Calculated properties

Crystal	Symmetry	System	Theory	Remark	Result
MoO₂Cl₂ adsorbed on the Si-terminated Mo₃Si(110) surface precovered with 17.7 Si atoms/nm²	-	periodic surface cell of 1.35 square nanometres	optB88-vdW//rev-vdW-DF2	the same calculation in rev-vdW-DF2 missed its lab check on clean surfaces; the surface itself rearranges; the layer rearranges into a higher form than its reference, and a lower one may exist; an adsorbed state may be short-lived; it may split as it lands; the search may have missed a lower arrangement of the layer	adsorption energy penalty vs. the clean surface (positive = weaker binding) 0.45 eV
α-Al₂O₃	R3̄c	zinc–hydrogen defect pair (Zn_Al–Hᵢ), charge -1, spin 1/2, about C3 symmetry, nucleus: O with 3 Al at 1.81 to 1.91 Å and 1 Zn at 1.99 Å, 2.11 Å from the atom with the most spin, mean of 3 alike	r²SCAN on HSE06 geometries	this charge is never the stable one; in a test radical the isotropic part was over 25% off the all-electron value	¹⁷O isotropic hyperfine coupling constant -43.1 MHz; A_dip(¹⁷O) (A∥ = A_iso + 2A_dip) -10.8 MHz
amorphous In-Ga-Zn oxide (In:Ga:Zn = 1:3:2)	-	Zn atom (bonded to 4 O; 3.11 Å from the defect) at an O vacancy with one H 3.9 Å away (charge -1; as H on metal; the missing O was bonded to 2 Ga and 1 Zn; the metals nearest to the vacant site are Zn at 1.2 Å, Ga at 1.8 Å, Ga at 2.2 Å, Zn at 3.1 Å and Zn at 3.6 Å)	r2SCAN	not checked against measurements; a learned potential made the glass; metals trap two of the electrons, and in HSE06 such forms are almost never as stable as charge +1; includes a lasting rearrangement of the glass; without the cell's charged background, about 0.2 eV higher per unit of positive charge; with the core hole its sign may differ	initial-state zinc 1s core-electron binding energy minus its mean value in the film without defects -0.10 eV; initial-state Zn 1s core-level binding energy shift relative to the same atom in the defect-free structure -0.18 eV
thermal ALD of CuAl2 on Al-terminated θ-CuAl2(001) from Cu(hfac)2, then Al(CH3)3	-	doses: 10 Pa for 2 s then 100 Pa for 10 s, with 5 s purges, hfac: hexafluoroacetylacetonate	a mean-field microkinetic model on rev-vdW-DF2 (worse than guessing on published processes)	this model missed its lab check; the precursor already loosens a ligand as it lands; the model has no sink for the precursor's carbon, so any that stays limits growth; saturation is unsure, as dense layers rebuild the surface; no growth of CuAl2, with solid C favoured; that may be false, as this functional puts deposition too far uphill	net Al growth per cycle at 200 °C 0.00 atoms/nm²; net Cu growth per cycle at 200 °C 0.00 atoms/nm²
gas-phase protonolysis TS for MoF₆ + CH₃SH → Mo(CH₃S)F₅ + HF	-	via the spin-singlet route	ωB97X-D3(BJ)	-	H-F distance (forming bond) 1.19 Å; Mayer bond order of the developing hydrogen–fluorine bond 0.39
zinc-blende GaAs	-	migration of the calcium interstitial, path: the lowest for long-range travel, charge +2	HSE06	the same calculation in r2SCAN missed its lab check	pressure derivative of the migration barrier, dE_m/dP 7.4 Å3; dE_m/dε for in-plane biaxial strain, (001) plane (ε > 0 in tension) -38 meV/%; min. dE_m/dε over orientations (uniaxial stress ∥ [110], tensile ε > 0) -65 meV/%; max. dE_m/dε over orientations (uniaxial stress ∥ [110], tensile ε > 0) 28 meV/%
amorphous GaZnO_x (Ga/Zn = 1/2)	-	O atom (bonded to 1 Ga and 2 Zn; 3.48 Å from the defect) at an O vacancy holding two H (charge 0; as two H on metals; the missing O was bonded to 4 Zn; nearest metals Zn at 1.6 Å, Zn at 1.8 Å, Zn at 2.3 Å, Zn at 2.6 Å and Zn at 3.4 Å)	r2SCAN	such values missed their lab check; a learned potential made the glass	nuclear quadrupole coupling constant C_Q of ¹⁷O 4.86 MHz; ηQ 0.13
clean AlN(101̄0)	-	ordered monolayer of the thiol C11H25NS (R-SH → RS* + H*, R = 11-aminoundecyl, H* on a surface anion), 3.24 molecules per square nanometre, with 1 in the computational cell	rev-vdW-DF2	this kind of calculation missed its lab check	monolayer thickness d between the uppermost atoms of the uncoated substrate and of the molecules, neglecting H 10.6 Å
thermal ALD of ZrSi₂ from the precursor ZrI₄ and the co-reactant SiH₄ on Si-terminated ZrSi₂(021) (axes c < a < b)	-	doses: 10 Pa for 2 s then 100 Pa for 10 s, with 5 s purges	a mean-field microkinetic model on RPBE//rev-vdW-DF2 (worse than guessing on published processes)	this model missed its lab check; some by-products' volatility is assumed; no growth of ZrSi2; that may be false, as this functional puts deposition too far uphill	net Si growth per cycle at 100 °C 0.00 atoms/nm²; net Zr growth per cycle at 100 °C 0.00 atoms/nm²; net Si growth per cycle at 200 °C 0.00 atoms/nm²; net Zr growth per cycle at 200 °C 0.00 atoms/nm²; net Si growth per cycle at 300 °C 0.00 atoms/nm²; net Zr growth per cycle at 300 °C 0.00 atoms/nm²
Si₅₂N₅₆H₁₆ supercell representing Si-rich amorphous SiN:H with 13 at% H	-	reaction Si-H + H2 → Si-H + H2 of one molecule with one Si-H bond, typical bond, 1.46 Å, Si bonded to 1 H, 2 N, 1 Si, leaving H bonded to 1 Si	transition-state theory on r²SCAN+rVV10	not checked against measurements; the glass is a bond-switching model; other bonds change too; no tunnelling or back reaction	log₁₀ A (pre-exponential factor A in s⁻¹, with zero-point correction, 900 °C) 11.6
periclase (MgO)	-	gold-on-magnesium substitution, charge +2, spin 1/2, about D4h symmetry, nucleus: Mg with 6 O at 2.04 to 2.11 Å, 4.29 Å from the atom with the most spin, mean of 2 alike	PBEsol on HSE06 geometries	-	²⁵Mg NQCC -0.77 MHz; Voronoi atomic spin population ρ 0.012 electrons
W thermal ALD on W(110) with WOF₄ as the precursor and B₂H₆ as the co-reactant	-	doses: 10 Pa for 2 s then 100 Pa for 10 s, with 5 s purges	a mean-field microkinetic model on r²SCAN+rVV10//rev-vdW-DF2 (worse than guessing on published processes)	this model missed its lab check; saturation is unsure, as dense layers rebuild the surface; no growth of W, with solid B6O favoured; that may be false, as this functional puts deposition too far uphill	net W growth per cycle at 100 °C 0.00 atoms/nm²
bare GaN(10-10)	-	surface Ga atom (bonded to 3 N, and to O of the adsorbate; level with the adsorbate-free surface's top heavy atom; Ga-N 1.91 to 1.98 Å, Ga-adsorbate O 1.87 Å) beside reacted hexafluoroacetylacetone (enol) (split into C5HF6O2 (on Ga and N) and H (on N)), coverage 1.01 per nm²	r²SCAN on r²SCAN+rVV10 geometries	other products may be lower	ground-state partial charge on Ga from Bader analysis 1.70 e; Bader charge on Ga in the core-hole state, including the charge of the hole 2.02 e
the reaction SiF3CH3* → SiF2CH3* + F* on Si-terminated HfSi(210) (axes b < c < a)	-	-	harmonic transition-state theory on r²SCAN+rVV10//rev-vdW-DF2	the same calculation in rev-vdW-DF2 missed its lab check on barriers; DFT didn't follow the whole path	log10 kf(200 °C) in s⁻¹ 7.2; log10 kf(300 °C) in s⁻¹ 8.1; log10 kf(400 °C) in s⁻¹ 8.8; log10 of the reverse reaction rate per site in s⁻¹ at unit coverages and 300 °C 4.3; log10 of the reactive sticking coefficient at 300 °C -2.3
hexagonal Co	P6₃/mmc	relaxed [0001] tensile loading at a fixed hydrostatic pressure of −2 GPa, stress and strain measured from equilibrium at that pressure	r2SCAN	past the first instability in PBEsol	tensile stress (true) at 12.5% extension 26.5 GPa; tensile stress (true) at 15% extension 28.8 GPa; tensile stress (true) at 17.5% extension 30.4 GPa; tensile stress (true) at 20% extension 32.1 GPa; tensile stress (true) at 22.5% extension 33.7 GPa; tensile stress (true) at 25% extension 34.9 GPa
trigonal Te	P3121	interstitial Au	r²SCAN+rVV10 with HSE06 band edges + a hydrogenic model with r²SCAN's band mass	an unsure finite-size correction; a lower state may be missing; spin-orbit coupling matters here, and is left out; less sure for a partly filled d or f shell; this method missed its lab check	E(0/+) - E_VBM 0.61 eV; E_CBM - E(0/+) 0.00 eV